| Compound | Case | Functional | Remark | Result |
|---|---|---|---|---|
| the (-101) twin boundary in monoclinic ZrO2 | - | r2SCAN | from thin grains and few k-points, so it can be tenths of an eV off | highest occupied level relative to the bulk valence band maximum 0.09 eV; lowest empty level relative to the bulk conduction band minimum -0.05 eV |
| H2SO4-mediated Si–O bond hydrolysis in Si(OSiH3)(OH)2–OSiH3 (SiO2 cluster model) in water | explicit solvation by 3 extra waters, 1 molar etchant in preassociated form, associative channel | LC-ωPBE-D3(BJ)/SMD//B3LYP-D4 | this method missed its lab check | Gibbs energy of the product complex relative to the separated reactants (25 °C) 39.1 kJ/mol |
| reaction Mo(CH2CHCH2)Cp(CO)2* + H* → Mo(CH2CHCH2)(CO)2* + CpH* on Mo(110) | - | RPBE//rev-vdW-DF2 | only an estimate, as no saddle converged | activation barrier from the separately adsorbed reactants 2.87 eV |
| gas-phase reaction ZrH4 + NH3 → ZrH3(NH2) + H2 | - | CCSD(T)//PBE0-D3(BJ) | not checked against measurements | reaction enthalpy at 298 K -132.6 kJ/mol |